Computed values

| compound | symmetry | case | functional | remark | stretching force constant between Sb and Ge (the 4 nearest Ge) [eV/Å²] |
|---|---|---|---|---|---|
| diamond-cubic Ge | Fd-3m | Sb on Ge's site, charge +1 | DFT (PBEsol) | the host's gap nearly or wholly closes in this functional | 6.1 |